First-principles data

[PET-MAD-S 1.6 (machine-learned potential)] Y2RhSi2 [C2/m]: E_form = -1.05 eV per atom
[MACE-MPA-0 (machine-learned potential)] SnLa2SrO6 [P2_1/c]: E_form = -2.86 eV per atom
[DFT (LDA)] Al2RhIr3W2 [I4mm]: E_form = -0.64 eV per atom
[DFT (LDA)] Ta3Al2C [P4132]: E_form = -0.50 eV per atom
[PET-OMAD-S (machine-learned potential)] Ag2Ba4N [P2_1/m]: E_form = -0.24 eV per atom
[DFT-r2SCAN] AlGaIrCa [C2/m]: E_form = -0.72 eV per atom
[BLYP] NiIr4Y5 [P4/mmm] (remark: doubtful: it includes the strain energy of another functional's geometry): E_form = -0.88 eV per atom
[DFT (LDA)] Au5Sn [R32]: E_form = -0.06 eV per atom [lab value: formation enthalpy -34.8 kJ/mol (ζ′, hcp)]
[DFT-HSE06] Ga3AlRh8Fe2Ag2 [I4/mmm] (remark: doubtful: it includes the strain energy of another functional's geometry): E_form = -0.62 eV per atom
[DFT-r2SCAN] RbCaCO3F [P-6m2]: E_form = -2.62 eV per atom
[DFT-r2SCAN] α-ReCsO4: E_form = -1.98 eV per atom [lab value: ReCsO4 (Pnma): formation enthalpy -1076 kJ/mol, or -1.859 eV/atom (298 K)]
[DFT-r2SCAN] Al2V2B [Amm2]: E_form = -0.11 eV per atom
[DFT (LDA)] SnSiO4 [P63mc] (remark: doubtful: it includes the strain energy of another functional's geometry): E_form = -2.24 eV per atom
[SCAN] SnMgK2Te4 [I-42m] (remark: doubtful: it includes the strain energy of another functional's geometry): E_form = -0.85 eV per atom
[SevenNet-0 (machine-learned potential)] Pt2W5Cr [P-4m2]: E_form = -0.13 eV per atom
[DFT-HSE06] α-MoNiO4 (remark: doubtful: it includes the strain energy of another functional's geometry): E_form = -1.86 eV per atom [lab value: formation enthalpy -251.3 kcal/mol (298 K)]
[MACE-MPA-0 (machine-learned potential)] Ti5NbCo6 [Immm]: E_form = -0.34 eV per atom
[DFT-PBEsol] Al3MnY3Ge2 [P-62m] (remark: not the ground state): E_form = -0.68 eV per atom
[DFT-PBEsol] PdIrLa2 [Amm2]: E_form = -0.73 eV per atom
[DFT-PBEsol] InPdPtLa [P6_3mc]: E_form = -0.85 eV per atom
[mBEEF] AlLaOSe2 [C2/m] (remark: doubtful: it includes the strain energy of another functional's geometry): E_form = -2.19 eV per atom
[DFT-PBEsol] PbTi8Si3N4 [R-3m]: E_form = -1.18 eV per atom
[PET-OMat-S (machine-learned potential)] AlInSe3 [Cc]: E_form = -0.69 eV per atom
[DFT (LDA)] KCsSiH6 [F-43m] (remark: doubtful: it includes the strain energy of another functional's geometry): E_form = -0.30 eV per atom